Simulation summary

LDA predicts that Sc4Ru3Pd [#141] has a density of electronic states g(E) within roughly 0.4 eV on either side of the Fermi level of 0.620 states/eV per atom.

r2SCAN gives Ni7Al [#225] a total magnetic moment per atom of 0.48 Bohr magnetons per atom.

PBEsol predicts that NiPd2Fe [#123] (under biaxial strain of -1% in the (001) plane) has a volume of 12.8 Å3/atom.

PBEsol gives Cu4Si [#87] (remark: without LO-TO splitting) a highest phonon wavenumber at q = 0 (without LO–TO splitting) of 276 cm⁻¹.